Calculations on the surface reaction Ta(NH₂)I(a) → Ta(NH₂)(a) + I(a) on the N termination of ε-TaN(10-11) with harmonic transition-state theory on rev-vdW-DF2 (remark: this method missed its lab check on barriers) yield a log10 of the forward rate constant in s⁻¹ at 200 °C of 11.4, a log10 of the forward rate constant in s⁻¹ at 300 °C of 11.6, a log10 of the forward rate constant in s⁻¹ at 400 °C of 11.7 and a base-10 logarithm of the per-site reverse rate constant in s⁻¹ at 300 °C and unit coverages of 11.6.
With harmonic transition-state theory on optB88-vdW//rev-vdW-DF2, we obtain for CH₃CCH(ads) → CH₃CC(ads) + H(ads) on the Ru(10-11) surface (remark: the same calculation in rev-vdW-DF2 missed its lab check on barriers) a log10 of the forward rate constant in s⁻¹ at 200 °C of 9.0, a log10 of the forward rate constant in s⁻¹ at 300 °C of 9.7, a log10 of the forward rate constant in s⁻¹ at 400 °C of 10.3, a base-10 logarithm of the per-site reverse rate constant in s⁻¹ at 300 °C and unit coverages of 5.8 and a log10 of the probability of reaction per surface impingement from the gas at 300 °C of 0.0.
Calculations on the surface reaction HCO(ads) → CH(ads) + O(ads) on Co/Si-terminated CoSi(100) with 13.7 Si adatoms per nm² (supercell area of 1.17 nm²) with harmonic transition-state theory on optB88-vdW//rev-vdW-DF2 (remark: the same calculation in rev-vdW-DF2 missed its lab check on clean surfaces' barriers; the surface itself rearranges; the barrier may be far too high, as the path may not begin at the reactant's lowest pose) yield a log10 of the forward rate constant in s⁻¹ at 200 °C of 1.1, a log10 of the forward rate constant in s⁻¹ at 300 °C of 3.2 and a log10 of the forward rate constant in s⁻¹ at 400 °C of 4.7.
With harmonic transition-state theory on r²SCAN+rVV10//rev-vdW-DF2, we obtain for the reaction Mo(HI)N* → MoN* + HI* on Mo/N-terminated β-Mo2N(001) (remark: the same calculation in rev-vdW-DF2 missed its lab check on barriers) a log10 of the forward rate constant in s⁻¹ at 200 °C of 8.5, a log10 of the forward rate constant in s⁻¹ at 300 °C of 9.2, a log10 of the forward rate constant in s⁻¹ at 400 °C of 9.7 and a base-10 logarithm of the per-site reverse rate constant in s⁻¹ at 300 °C and unit coverages of 11.4.